Simulation summary

Compound  Space group  Functional  Wavenumber of the lowest-lying optical phonon at the Brillouin zone centre (negative if imaginary) [cm^-1]
AgCu2Al  Cmmm, No. 65  PBE  -34.48